Computed values

Ba2CdB2O6(1 0 0) slab in No. 12, 12.7-Å-thick slab | mBEEF (remark: doubtful: it includes the strain energy of another functional's geometry) | surface energy γ: 0.69 J m-2
K4ThO4 (potassium thorium oxide) in No. 12, (0 1 0)-oriented surface, 7.5-Å-thick slab | SevenNet-0 (machine-learned potential) | surface energy γ: 0.48 J m-2
rutile HfO2 in P42/mnm, (001) surface, 9.6 Å film | DFT (LDA) (remark: doubtful: it includes the strain energy of another functional's geometry) | surface energy γ: 2.08 J m-2
TaRuCo2 intermetallic in No. 139, (1 0 0)-oriented surface, 9.2-Å-thick slab | HISS (remark: doubtful: it includes the strain energy of another functional's geometry) | surface energy γ: 3.44 J m-2